DFT results

Crystal & Symmetry & Theory & Result \\
\hline
tetragonal BaCN$_{2}$ & - & DFT (r2SCAN) & net magnetization 0.00 Bohr magnetons per atom \\
full-Heusler VRu$_{2}$Ge & - & DFT (PBEsol) & net magnetization 0.00 Bohr magnetons per atom \\
NiTi3S6 & R3m & DFT (PBEsol) & net magnetization 0.00 Bohr magnetons per atom \\
tetragonal ZrBaSb & P4/nmm & DFT (r2SCAN) & mean atomic volume 34.0 Å^3/atom \\
Nb4Mo10P7S14 & P321 & r2SCAN+rVV10 & ΔE$_{f}$ -0.95 eV atom⁻¹ \\
InSn2Bi & Pmmn & r2SCAN+rVV10 & calculated bandgap 0.00 eV \\
trigonal GaCo$_{7}$Lu$_{4}$ & P$\bar{3}$m1 & DFT (r2SCAN) & ΔE$_{f}$ -0.27 eV atom⁻¹ \\
cubic Sc$_{2}$Ca$_{3}$Si$_{3}$O$_{12}$ & Ia$\bar{3}$d & DFT (r2SCAN) & ΔE$_{f}$ -3.46 eV atom⁻¹ \\